At the r²SCAN level, Hf2ZrS (R3m, no. 160) shows a compression modulus of 122 GPa. According to r²SCAN, Sc2MgC (P-3m1, no. 164) has a compression modulus of 69 GPa. At the r²SCAN level, Os2VAl (Pm-3m) shows a compression modulus of 285 GPa. According to GGA-PBE, Hf5Ga3 (P63/mcm, no. 193) has a compression modulus of 119 GPa. At the r²SCAN level, Mg2ZrC2 (P-3m1) shows a compression modulus of 126 GPa. According to r2SCAN+rVV10, β-Na2ThF6 has a compression modulus of 62 GPa. At the r²SCAN level, Ta4PdSi (P4/mcc, no. 124) (no spin) shows a compression modulus of 224 GPa. According to r²SCAN, GdZn3 (Pm-3m, no. 221) has a compression modulus of 65 GPa.